Computed values

Calculations on gaseous SnCl3(NC4H8) (name: trichloro(pyrrolidino)tin) with G0W0@ωB97X-D3(BJ)//ωB97X-D3(BJ) (remark: not checked against measurements) yield a BE of occupied level 20 (levels counted from the highest, degeneracies grouped) of 24.9 eV, a BE of occupied level 21 (levels counted from the highest, degeneracies grouped) of 25.6 eV and a BE of occupied level 22 (levels counted from the highest, degeneracies grouped) of 28.5 eV.